Relaxed structures from a DFT study of Zr on In's site next to interstitial O in In2O3 (Ia-3)

They can include metastable forms, forms that only their symmetry keeps from distorting, and reference structures, such as a clean host or a free molecule. Many lattices were held, and may come from another functional. Learned potentials proposed many of the starting structures, and made any amorphous part.

A supercell with the defect (31 In, 49 O and 1 Zr atoms, charge -1), relaxed in r2SCAN:
81
Lattice="0 10.157 0 0 0 -10.157 -10.157 0 0" pbc="T T T"
In -0.025 0.015 -10.149
In -7.61 2.876 -10.146
In -10.092 5.093 -10.116
In -5.114 10.082 -10.122
O -6.521 1.314 -9.163
O -8.711 6.421 -9.153
O -1.429 8.821 -9.186
O -3.56 3.706 -9.086
O -4.11 6.467 -8.855
O -3.728 1.006 -8.792
O -1.013 1.451 -8.833
O -9.112 3.644 -8.76
O -6.358 4.112 -8.758
O -6.08 8.704 -8.805
O -1.322 6.068 -8.711
O -8.825 9.188 -8.733
In -5.092 2.531 -7.955
In -0.001 7.628 -7.942
In -2.203 0.033 -7.633
In -7.924 5.056 -7.606
In -2.874 5.095 -7.606
In -7.296 10.152 -7.597
In -0.004 2.538 -7.283
In -5.062 7.624 -7.305
O -8.827 0.971 -6.484
O -4.132 3.654 -6.465
O -1.322 4.122 -6.494
O -6.429 6.079 -6.531
O -3.745 9.232 -6.517
O -6.058 1.424 -6.408
O -9.189 6.498 -6.41
O -0.975 8.754 -6.416
O -3.656 6.468 -6.099
O -1.43 1.358 -6.042
O -8.728 3.736 -6.009
O -6.5 8.822 -6.044
In -5.086 0.029 -5.059
In -0.017 0.015 -5.061
In -2.548 2.913 -5.101
In -5.117 5.105 -5.149
In -7.636 7.291 -5.078
In -2.542 7.962 -5.085
In -7.601 2.202 -5.038
In -0.008 5.075 -5.046
O -3.641 1.371 -4.09
O -6.474 3.751 -4.106
O -1.433 6.423 -4.109
O -8.752 8.822 -4.102
O -3.699 4.266 -3.918
O -6.071 6.529 -3.763
O -4.128 8.731 -3.759
O -9.195 1.426 -3.719
O -0.972 3.653 -3.669
O -6.41 0.987 -3.628
O -8.822 6.053 -3.648
O -1.354 9.186 -3.649
In -0.03 7.59 -2.874
In -4.945 2.642 -2.832
In -7.961 0 -2.538
In -2.269 4.998 -2.498
In -7.267 5.078 -2.545
In -2.916 10.112 -2.542
In -10.115 2.551 -2.159
In -5.103 7.621 -2.204
O -3.46 3.531 -1.521
O -3.74 6.164 -1.475
O -1.399 0.975 -1.427
O -8.785 4.133 -1.42
O -6.462 9.15 -1.421
O -4.204 1.215 -1.322
O -6.137 3.609 -1.348
O -0.978 6.423 -1.338
O -9.231 8.719 -1.334
O -6.489 6.384 -0.968
O -8.734 1.317 -0.949
O -3.656 8.79 -0.948
O -1.13 3.569 -0.672
Zr -2.668 2.275 -0.174
In -4.949 4.961 -0.129
In -2.534 7.264 -0.003
In -7.632 7.925 -0.017

A supercell with the defect (31 In, 49 O and 1 Zr atoms, charge -1), relaxed in HSE06:
81
Lattice="0 10.157 0 0 0 -10.157 -10.157 0 0" pbc="T T T"
In -0.028 0.012 -10.145
In -7.606 2.874 -10.149
In -10.09 5.088 -10.114
In -5.115 10.08 -10.124
O -6.523 1.313 -9.157
O -8.717 6.419 -9.151
O -1.433 8.813 -9.182
O -3.584 3.723 -9.123
O -3.727 1.015 -8.797
O -1.01 1.429 -8.817
O -9.101 3.64 -8.751
O -4.104 6.477 -8.847
O -6.083 8.706 -8.807
O -6.368 4.106 -8.749
O -1.322 6.07 -8.71
O -8.828 9.181 -8.729
In -5.092 2.528 -7.961
In -0.006 7.628 -7.939
In -7.3 -0.001 -7.595
In -2.206 0.033 -7.634
In -7.933 5.056 -7.6
In -2.873 5.09 -7.614
In -0.001 2.535 -7.281
In -5.064 7.631 -7.3
O -8.826 0.977 -6.474
O -4.123 3.656 -6.486
O -1.32 4.117 -6.493
O -6.43 6.083 -6.533
O -3.75 9.234 -6.517
O -6.064 1.427 -6.408
O -9.185 6.501 -6.408
O -0.981 8.76 -6.415
O -3.657 6.471 -6.106
O -6.505 8.825 -6.05
O -1.431 1.359 -6.041
O -8.725 3.739 -6.003
In -5.124 5.107 -5.16
In -5.09 0.033 -5.058
In -0.02 0.019 -5.056
In -2.548 2.915 -5.102
In -7.64 7.298 -5.076
In -2.545 7.967 -5.089
In -7.6 2.205 -5.031
In -0.006 5.075 -5.044
O -3.646 1.375 -4.089
O -6.467 3.75 -4.093
O -1.432 6.431 -4.111
O -8.759 8.825 -4.093
O -3.706 4.273 -3.945
O -6.082 6.531 -3.766
O -4.126 8.734 -3.759
O -9.194 1.429 -3.713
O -0.973 3.665 -3.663
O -6.415 0.987 -3.631
O -8.824 6.06 -3.646
O -1.359 9.181 -3.649
In -0.034 7.589 -2.87
In -4.929 2.648 -2.824
In -7.962 0.001 -2.536
In -2.29 5.018 -2.531
In -7.265 5.078 -2.547
In -2.92 10.116 -2.54
In -10.122 2.552 -2.152
In -5.106 7.619 -2.206
O -3.368 3.476 -1.591
O -3.764 6.142 -1.463
O -1.4 0.965 -1.421
O -8.77 4.124 -1.418
O -6.466 9.143 -1.419
O -4.207 1.209 -1.316
O -6.107 3.624 -1.334
O -0.996 6.402 -1.344
O -9.235 8.714 -1.33
O -8.733 1.314 -0.953
O -6.504 6.394 -0.976
O -3.661 8.776 -0.959
O -1.086 3.526 -0.613
Zr -2.657 2.282 -0.178
In -4.988 4.999 -0.093
In -2.537 7.257 -0.006
In -7.64 7.931 -0.014

A supercell with the defect (31 In, 49 O and 1 Zr atoms, charge -1), relaxed in PBEsol:
81
Lattice="0 10.157 0 0 0 -10.157 -10.157 0 0" pbc="T T T"
In -0.026 0.018 -10.148
In -7.609 2.877 -10.146
In -10.094 5.094 -10.116
In -5.114 10.081 -10.121
O -6.519 1.314 -9.16
O -8.711 6.421 -9.15
O -1.427 8.822 -9.182
O -3.56 3.704 -9.089
O -4.106 6.464 -8.852
O -3.723 1.011 -8.8
O -1.025 1.459 -8.84
O -9.113 3.645 -8.762
O -6.359 4.11 -8.761
O -6.084 8.703 -8.805
O -1.321 6.071 -8.711
O -8.824 9.187 -8.737
In -5.091 2.53 -7.957
In 0.001 7.629 -7.942
In -2.203 0.034 -7.635
In -7.926 5.053 -7.605
In -2.874 5.094 -7.607
In -7.294 10.151 -7.596
In -0.004 2.537 -7.285
In -5.059 7.624 -7.303
O -8.826 0.974 -6.482
O -4.132 3.654 -6.466
O -1.322 4.12 -6.494
O -6.428 6.081 -6.531
O -3.745 9.231 -6.515
O -6.06 1.421 -6.409
O -9.186 6.494 -6.412
O -0.977 8.758 -6.418
O -3.658 6.465 -6.096
O -1.428 1.358 -6.047
O -8.73 3.735 -6.011
O -6.497 8.82 -6.046
In -5.086 0.029 -5.057
In -0.017 0.016 -5.06
In -2.548 2.913 -5.102
In -5.119 5.104 -5.149
In -7.636 7.29 -5.079
In -2.541 7.963 -5.086
In -7.601 2.202 -5.038
In -0.009 5.075 -5.046
O -3.64 1.368 -4.088
O -6.473 3.75 -4.103
O -1.435 6.421 -4.104
O -8.756 8.822 -4.1
O -3.701 4.258 -3.916
O -6.075 6.526 -3.763
O -4.126 8.73 -3.757
O -9.192 1.426 -3.718
O -0.974 3.654 -3.671
O -8.822 6.056 -3.65
O -1.354 9.184 -3.651
O -6.407 0.991 -3.627
In -0.031 7.59 -2.874
In -4.943 2.644 -2.836
In -7.962 0 -2.538
In -2.267 4.996 -2.496
In -7.267 5.08 -2.544
In -2.915 10.113 -2.542
In -10.116 2.552 -2.157
In -5.104 7.62 -2.202
O -3.457 3.528 -1.522
O -3.739 6.162 -1.47
O -1.399 0.979 -1.425
O -8.786 4.133 -1.418
O -6.461 9.149 -1.419
O -4.2 1.22 -1.319
O -6.136 3.611 -1.349
O -0.982 6.422 -1.338
O -9.231 8.724 -1.335
O -8.734 1.319 -0.95
O -6.486 6.386 -0.97
O -3.656 8.791 -0.95
O -1.135 3.568 -0.67
Zr -2.668 2.268 -0.174
In -4.948 4.96 -0.128
In -2.534 7.263 -0.001
In -7.635 7.926 -0.02

A supercell with the defect (31 In, 49 O and 1 Zr atoms, charge -1), relaxed in RPBE:
81
Lattice="0 10.157 0 0 0 -10.157 -10.157 0 0" pbc="T T T"
In -0.029 0.019 -10.148
In -7.61 2.877 -10.145
In -10.089 5.099 -10.113
In -5.117 10.075 -10.117
O -6.531 1.307 -9.164
O -1.438 8.829 -9.184
O -3.537 3.697 -9.077
O -8.696 6.418 -9.147
O -1.03 1.476 -8.852
O -4.112 6.466 -8.862
O -3.732 1.002 -8.793
O -9.116 3.634 -8.767
O -6.347 4.118 -8.758
O -6.087 8.688 -8.81
O -1.313 6.068 -8.698
O -8.832 9.194 -8.728
In -5.092 2.529 -7.958
In -10.154 7.631 -7.941
In -2.204 0.035 -7.635
In -7.921 5.051 -7.605
In -2.873 5.096 -7.603
In -7.297 10.149 -7.595
In -0.009 2.537 -7.287
In -5.055 7.624 -7.308
O -8.835 0.971 -6.494
O -4.138 3.645 -6.456
O -1.314 4.125 -6.503
O -6.422 6.084 -6.544
O -3.752 9.234 -6.528
O -6.059 1.432 -6.404
O -9.191 6.504 -6.405
O -0.973 8.749 -6.409
O -3.646 6.463 -6.093
O -1.441 1.352 -6.045
O -8.719 3.741 -6.01
O -6.505 8.827 -6.041
In -5.084 0.029 -5.059
In -0.018 0.018 -5.059
In -2.547 2.916 -5.102
In -5.119 5.108 -5.15
In -7.636 7.292 -5.081
In -2.538 7.962 -5.082
In -7.602 2.202 -5.04
In -0.007 5.074 -5.045
O -3.625 1.36 -4.096
O -6.483 3.758 -4.114
O -1.444 6.412 -4.101
O -8.743 8.83 -4.104
O -3.7 4.268 -3.906
O -6.07 6.538 -3.769
O -4.13 8.719 -3.765
O -9.195 1.437 -3.724
O -0.967 3.637 -3.68
O -6.397 0.993 -3.615
O -8.824 6.054 -3.639
O -1.346 9.188 -3.638
In -0.029 7.592 -2.874
In -4.95 2.638 -2.847
In -7.96 0.003 -2.539
In -2.248 4.989 -2.485
In -7.265 5.08 -2.546
In -2.918 10.11 -2.541
In -10.115 2.551 -2.154
In -5.103 7.62 -2.202
O -3.481 3.537 -1.506
O -3.731 6.168 -1.488
O -1.395 0.98 -1.436
O -6.146 3.592 -1.354
O -8.795 4.14 -1.428
O -6.457 9.151 -1.431
O -4.214 1.221 -1.321
O -0.968 6.437 -1.328
O -9.235 8.716 -1.329
O -6.488 6.375 -0.962
O -8.725 1.313 -0.945
O -3.646 8.797 -0.941
O -1.151 3.586 -0.677
Zr -2.675 2.262 -0.173
In -4.937 4.95 -0.139
In -2.53 7.261 0
In -7.636 7.924 -0.024
